We ran rev-vdW-DF2//r2SCAN+rVV10 on the reaction O-[C3H9Si]* + Ir(acac)3 → O-Ir(acac)2* + [C3H9Si]acac (Ir(acac)3 = tris(acetylacetonato)iridium) at a full inhibitor layer of (dimethylamino)trimethylsilane (bound by SiMe3(NMe2) + H* → SiC3H9* + C2H7N; 0.7 per nm²) on methylated a-SiO2 representing SiOCH, with surface densities of 2.8 nm⁻² for Si-CH3 and 1.4 nm⁻² for OH (1.45 nm² surface unit cell) (remark: not checked against measurements; from a constrained structure, not a true saddle; one patch of a glass that a learned potential made; the slab may have a lower form) and found that its transition-state energy (relative to the separated reactants) is 3.32 eV.
We ran rev-vdW-DF2//r2SCAN+rVV10 on the reaction [C5H7O2]* + RuO4 → [C5H7O2]O2RuO2* at a full inhibitor layer of acetylacetone (enol) (bound by Hacac + NH2* → C5H7O2* + NH3; 3.4 per nm²), less one molecule per cell, on amorphous Si3N4 with 4.3 NH2 and 4.3 NH per nm² (1.16 nm² cell) (remark: not checked against measurements; an unconfirmed saddle; its edge-sharing tetrahedra may be unusually reactive; one patch of a glass that a learned potential made; the slab has a lower form) and found that its transition-state energy (relative to the separated reactants) is -0.18 eV and its activation barrier (from the adsorbed state) is 0.30 eV.
When the reaction Ru(EtCp)2 → C14H17Ru* + H* (by C-H scission; Ru(EtCp)2 = bis(ethylcyclopentadienyl)ruthenium) at a full inhibitor layer of pyridine (bound by pyridine → C5H4N* + ½ H2; 4.7 per nm²) on bare tungsten(110) (1.48 nm² surface unit cell) is calculated with rev-vdW-DF2//r2SCAN+rVV10 (remark: not checked against measurements; the inhibitors move aside, over an unknown barrier), the transition-state energy (relative to the separated reactants) is 1.62 eV, the activation barrier (from the adsorbed state) is 2.27 eV, the shift of the transition-state energy by the inhibitor (inhibited less uninhibited surface, each at its best site) is 5.08 eV and the reaction energy (from the separated reactants to the adsorbed products) is 0.93 eV.
We ran optB88-vdW//r2SCAN+rVV10 on the reaction O-H* + Hf(NEtMe)4 → O-Hf(NEtMe)3* + HNEtMe (Hf(NEtMe)4 = tetrakis(ethylmethylamido)hafnium) at a full inhibitor layer of (dimethylamino)trimethylsilane (bound by SiMe3(NMe2) + H* → SiC3H9* + C2H7N; 2.5 per nm²) on non-crystalline HfO2 with 6.7 surface OH groups per square nanometer (1.19 nm² surface unit cell) (remark: not checked against measurements; a surface atom is drawn up, over an unknown barrier; from a constrained structure, not a true saddle; one patch of a glass that a learned potential made; the top may be a constrained point on the way into the layer) and found that its transition-state energy (relative to the separated reactants) is 0.24 eV, its activation barrier (from the adsorbed state) is 1.54 eV and its shift of the transition-state energy by the inhibitor (inhibited less uninhibited surface, each at its best site) is 2.41 eV.
We ran optB88-vdW//r2SCAN+rVV10 on the reaction [CH3S]* + MoCl5 → Cl* + [CH3S]MoCl4 at a full inhibitor layer of methanethiol (bound by MeSH → CH3S* + ½ H2; 7.8 per nm²) on bare molybdenum(110) (1.54 nm² surface unit cell) (remark: not checked against measurements; from a constrained structure, not a true saddle) and found that its transition-state energy (relative to the separated reactants) is -0.20 eV.
When the reaction RuCp2 → C10H9Ru* + H* (by C-H scission; RuCp2 = bis(cyclopentadienyl)ruthenium) at a full inhibitor layer of ethanol (bound by EtOH → C2H5O* + ½ H2; 4.7 per nm²) on bare copper(111) (1.48 nm² surface unit cell) is calculated with optB88-vdW//r2SCAN+rVV10 (remark: not checked against measurements; an unconfirmed saddle; the inhibitors move aside, over an unknown barrier), the transition-state energy (relative to the separated reactants) is 1.15 eV, the activation barrier (from the adsorbed state) is 1.86 eV and the shift of the transition-state energy by the inhibitor (inhibited less uninhibited surface, each at its best site) is 0.75 eV.
We ran HSE06-D3(BJ)//r2SCAN+rVV10 on the reaction MoO2Cl2 → MoO2Cl* + Cl* on hydroxylated monoclinic ZrO2(-111), with 4.5 bridging OH per nm² (1.33 nm² cell) (remark: r2SCAN+rVV10 missed its lab check on barriers; other bonds change too) and found that its transition-state energy (relative to the separated reactants) is -2.38 eV.
We ran rev-vdW-DF2//r2SCAN+rVV10 on the reaction Hf(NMe2)4 → C8H23HfN4* + H* (by C-H scission; Hf(NMe2)4 = tetrakis(dimethylamido)hafnium) at a full inhibitor layer of benzotriazole (bound by benzotriazole → C6H5N3*; 1.9 per nm²), less one molecule per cell, on bare Ru(0001) (1.57 nm² cell) (remark: not checked against measurements) and found that its transition-state energy (relative to the separated reactants) is -1.61 eV, its activation barrier (from the adsorbed state) is 0.35 eV, its shift of the transition-state energy by the inhibitor (inhibited less uninhibited surface, each at its best site) is 1.23 eV and its reaction energy (from the separated reactants to the adsorbed products) is -2.35 eV.